According to optB88-vdW, a (0 1 0)-oriented monoclinic Ag2CdSiS3Te surface (Cm) (3.9 Å thick film) has an ionization energy of 5.4 eV. At the WC level, a (100) film of SrAl2Te4 (roughly 12 angstroms thick, using the ordered phase's crystallographic axes, outermost tellurium atoms replaced by sulfur) shows an ionization energy of 5.2 eV. According to DFT-PBEsol, a (11-20)-oriented trigonal AcScTeO6 surface (P312) (8.0 Å thick film) has an ionization energy of 6.6 eV. According to DFT-PBEsol, a (1 0 1)-oriented tetragonal SrGaAlSe4 surface (P4/nbm) (9.6 Å thick film) has an ionization energy of 5.7 eV. According to DFT-r2SCAN, a (11-20) film of KCuTe (roughly 11 angstroms thick, using the ordered phase's crystallographic axes, outermost potassium atoms replaced by rubidium) has an ionization energy of 3.7 eV. At the r2SCAN+D3(BJ)-ATM level, a (0 1 0)-oriented orthorhombic Y3Sc2InN6 surface (Cmmm) (14.2 Å thick film) shows an ionization energy of 3.5 eV. At the DFT-PBEsol level, a (1 1 0)-oriented cubic Fr2PdH6 surface (Fm-3m) (6.4 Å thick film) shows an ionization energy of 4.9 eV. According to DFT-HSE06, the (11-20) surface of KBiSTe (R3m) (8.6 Å film) has an ionization energy of 4.9 eV.